## monoclinic Nb5Se2S2 (C2/m, No. 12), (001) facet
r2SCAN meta-GGA results
r²SCAN adsorption energy E_ads of molecularly adsorbed H2: -0.32 eV

## BaSiN2 (Cmce)
HSE06 hybrid DFT results
HSE06 conduction-band complexity factor: 3.9
HSE06 electron effective mass along the lightest direction: 0.74 m₀
largest principal electron effective mass (HSE06): 1.14 m₀
minimum same-k energy spacing from the lowest conduction band to the next near the conduction band minimum in HSE06: 0.01 eV
assured electron Fermi-surface complexity factor N_v*K* at the HSE06 level: 3.9
assured conduction-band density of states effective mass at the HSE06 level: 2.35 m₀

## orthorhombic intermetallic YSn2 (Cmcm, No. 63)
DFT (PBEsol) results
modulus of rigidity: 42 GPa
tensile modulus: 104 GPa

## orthorhombic scandium platinum silicide (Sc5Pt4Si6) (Immm, No. 71)
r2SCAN meta-GGA results
density: 7.85 g/cm3
decomposition energy ΔE_d (compound minus competing phases): -19 meV per atom
atomisation energy per atom: 5.88 eV per atom
N(E_F): 0.27 per eV per atom

## MnF2 (Pbcn)
r2SCAN+U results
heat of formation: -3.0 eV per atom
measured: MnF2 (P42/mnm): formation enthalpy = -189 kcal/mol (single crystal, 298 K)

## NaBaRhH6 (F-43m), Ca on Na's site
the study of a defect in HSE06 (with r2SCAN's lattice and size correction) results
HSE06 ionization energy of the deepest defect level, measured from the nearer band edge: 0.17 eV
E_C − E_D of the dopant (HSE06): 0.17 eV

## rhombohedral aluminum vanadium oxide (AlVO3) (R3c, No. 161)
HSE06 hybrid DFT results
magnetic moment: 0.4 μ_B/atom

## trigonal thallium niobium telluride (TlNb6Te8) (P-3, No. 147)
r2SCAN meta-GGA results
density: 7.91 g/cm3
decomposition energy ΔE_d (compound minus competing phases): 4 meV per atom
atomisation energy per atom: 4.45 eV per atom
N(E_F): 0.35 per eV per atom

## orthorhombic intermetallic AuZnAl (Fddd, No. 70), (101) facet
r2SCAN meta-GGA results
surface energy per unit area: 0.9 J/m^2

## orthorhombic aluminum tantalum chloride (AlTaCl8) (Cmcm, No. 63)
r2SCAN+rVV10 results
atomic volume: 27 A^3/atom

## yavapaiite-type BaGe(PO4)2 (C2/m, No. 12), start: r²SCAN
GW (G0W0 from r2SCAN) results
computed electronic band gap: 8.0 eV

## rhombohedral yttrium cobalt silicide (Y2Co3Si) (R-3m, No. 166), (11-26) facet, nonmagnetic calculation
DFT (PBEsol) results
work function Φ: 3.4 eV

## Li2Mn5Si5O16 (P1)
r2SCAN+U results
modulus of rigidity: 24 GPa
tensile modulus: 63 GPa

## triclinic WTe8Se7O32 (P1, No. 1)
HSE06 hybrid DFT results
computed electronic band gap: 3.7 eV

## orthorhombic hafnium iron nitride (Hf3FeN) (Cmcm, No. 63)
r2SCAN meta-GGA results
heat of formation: -0.9 eV per atom

## orthorhombic magnesium cadmium sulfide (MgCd3S4) (Pmn21, No. 31)
HSE06 hybrid DFT results
magnetic moment: 0.0 μ_B/atom

## orthorhombic intermetallic Fe5Ni (Cmmm, No. 65)
r2SCAN meta-GGA results
average energy of a set of vacancies: 1.83 eV

## trigonal intermetallic Li4Ag4In (P-3m1, No. 164), (01-13) facet
r2SCAN meta-GGA results
work function Φ: 3.6 eV

## monoclinic rubidium lead telluride (Rb2Pb2Te3) (C2/c, No. 15), (310) facet
r2SCAN+rVV10 results
surface energy per unit area: 0.3 J/m^2

## MnNiSi (Pnma)
r2SCAN meta-GGA results
heat of formation: -0.5 eV per atom

## tetragonal sodium magnesium antimonide (NaMgSb) (P4/nmm, No. 129)
r2SCAN meta-GGA results
clamped-ion permittivity ε_∞ computed with the r2SCAN functional: 7.66

## orthorhombic copper germanide (Cu5Ge2) (Cmcm, No. 63), H interstitial defect (H_i)
r2SCAN meta-GGA results
binding energy (BE) of one additional H atom: -0.51 eV
relaxation volume Ω_rel of an interstitial hydrogen atom: 3.0 Å^3
change in total magnetic moment of the cell on adding one H atom: 0.00 μB

## monoclinic intermetallic Fe4Ir3 (C2/m, No. 12)
r2SCAN meta-GGA results
bulk elastic modulus: 215 GPa

## LiRh2Si2 (P4/mbm), (201) surface
DFT (PBEsol) results
work function Φ: 4.6 eV

## monoclinic InSbSe (Pm, No. 6)
r2SCAN+rVV10 results
atomic volume: 33 A^3/atom

## monoclinic lithium scandium bromide (LiScBr4) (P2/m, No. 10)
HSE06 hybrid DFT results
computed electronic band gap: 3.6 eV

## orthorhombic intermetallic Hf2Ga2Al (Fdd2, No. 43), (101) facet
r2SCAN meta-GGA results
surface energy per unit area: 1.9 J/m^2

## monoclinic CaNdMnTiO6 (Pc, No. 7)
r2SCAN+U, with HSE06's ε∞ results
total (electronic + ionic) dielectric constant: 30

## La3BiO7 (Cmcm)
r2SCAN+rVV10 results
density: 7.03 g/cm3
decomposition energy ΔE_d (compound minus competing phases): -65 meV per atom
atomisation energy per atom: 6.18 eV per atom

## tetragonal intermetallic Ti2AuBe2 (P4/mbm, No. 127), (001) facet
DFT (PBEsol) results
surface energy per unit area: 2.5 J/m^2

## Rb2Zn3SiAs4 (C222), (101) surface
r2SCAN meta-GGA results
r²SCAN adsorption energy E_ads of molecularly adsorbed H2: -0.07 eV

## monoclinic strontium copper gold oxide (Sr8Cu15AuO16) (C2/m, No. 12), nonmagnetic calculation
HSE06 hybrid DFT results
heat of formation: -1.4 eV per atom